{"formula": "W", "sg": "Pm-3n", "case": "vacancy-mediated Ta diffusion, substituting for W, as a complex with a vacant W site", "xc": "r2SCAN", "Bader charge of Ta in the lowest-energy configuration [e]": 1.01, "μ(Ta) in the lowest-energy state [μB]": 0, "relaxation volume in the lowest-energy state [Å^3]": -4.7, "d_min(Ta-W) in the lowest-energy configuration [Å]": 2.68}
{"formula": "hydroxylated bixbyite In2O3(111), with 3.4 bridging OH per nm²", "case": "Ta atom (in C8H24N4Ta; bonded to 4 N, and to O of the surface) of the adsorbed product of the step O-H* + Ta(NMe2)5 → O-Ta(NMe2)4* + HNMe2, coverage 0.56 per nm²", "xc": "r2SCAN on r2SCAN+rVV10 geometries", "remark": "the product may have lower forms", "ground-state QTAIM charge of Ta [e]": 2.60, "QTAIM charge of Ta in the presence of the core hole, including the hole's charge [e]": 2.36, "change in adsorbate Bader electron population from the ground state to the core-hole state (overestimates electron transfer)": 0.35}
{"formula": "Pd2Si", "sg": "P-62m", "case": "Ta hopping between interstitial positions", "xc": "r2SCAN", "Bader charge of Ta in the lowest-energy configuration [e]": 1.32, "μ(Ta) in the lowest-energy state [μB]": 0, "relaxation volume in the lowest-energy state [Å^3]": 21.0, "d_min(Ta-Pd) in the lowest-energy configuration [Å]": 2.51, "d_min(Ta-Si) in the lowest-energy configuration [Å]": 2.58}
{"formula": "uncovered (110) face of tantalum", "case": "surface Ta atom (bonded to 10 Ta, and to 2 F of the adsorbate; 0.1 Å above the adsorbate-free surface's top heavy atom; one of 3 alike) beside reacted SF6 (split into FS (on Ta) and 5 × F (on Ta)), at a coverage of 0.81/nm²", "xc": "r2SCAN on r2SCAN+rVV10 geometries", "remark": "other products may be lower", "ground-state QTAIM charge of Ta [e]": 0.31, "QTAIM charge of Ta in the presence of the core hole, including the hole's charge [e]": -0.34}
{"formula": "NbC", "sg": "Fm-3m", "case": "Ta hopping between interstitial positions", "xc": "r2SCAN", "QB(Ta, TS) from Bader charge analysis [e]": 1.32, "transition-state tantalum magnetic moment [μB]": 0, "relaxation volume at the saddle point [Å^3]": 28.3, "shortest Ta–C separation in the transition-state geometry [Å]": 2.02, "shortest Ta–Nb separation in the transition-state geometry [Å]": 2.34}